Calculated properties

TiPSe (Immm) | r2SCAN+SOC (remark: doubtful: it includes the strain energy of another functional's geometry) | ΔH$_f$ -1.1 eV atom⁻¹
Co$_9$B$_2$CSn$_3$ (P-3m1, No. 164) | r2SCAN-L (remark: doubtful: it includes the strain energy of another functional's geometry) | ΔH$_f$ 0.0 eV atom⁻¹
Al$_2$ScYN$_4$ (R3m, No. 160) | vdW-DF3-opt1 (remark: doubtful: it includes the strain energy of another functional's geometry) | ΔH$_f$ -1.6 eV atom⁻¹
ordered Ag$_2$Al$_{0.5}$Ga$_{0.5}$ (P321, No. 150) | r2SCAN-L (remark: doubtful: it includes the strain energy of another functional's geometry) | ΔH$_f$ 0.0 eV atom⁻¹
La8AsP3Se4 (C2) | DFT-PBEsol | ΔH$_f$ -1.9 eV atom⁻¹
Ag$_7$Au$_2$ (P-62m, No. 189) | DFT-HSE06 (remark: doubtful: it includes the strain energy of another functional's geometry) | ΔH$_f$ 0.0 eV atom⁻¹
Al$_4$Sc$_2$As$_5$Se (C2, No. 5) | MACE-MPA-0 (machine-learned potential) | ΔH$_f$ -0.6 eV atom⁻¹
MgScS2 (R-3m) | WC (remark: doubtful: it includes the strain energy of another functional's geometry) | ΔH$_f$ -1.8 eV atom⁻¹
AuPd$_2$Si$_4$ (R-3m, No. 166) | DFT-HSE06 (remark: doubtful: it includes the strain energy of another functional's geometry) | ΔH$_f$ -0.2 eV atom⁻¹
CuRh$_3$Ti$_2$ (P-3m1, No. 164) | PET-OMat-S (machine-learned potential) | ΔH$_f$ -0.6 eV atom⁻¹
SnTi$_2$ZrSe$_8$ (C2/m, No. 12) | rVV10 | ΔH$_f$ -0.9 eV atom⁻¹
Al$_4$In$_2$P$_3$Sb$_3$ (P3m1, No. 156) | DFT-PBEsol | ΔH$_f$ -0.2 eV atom⁻¹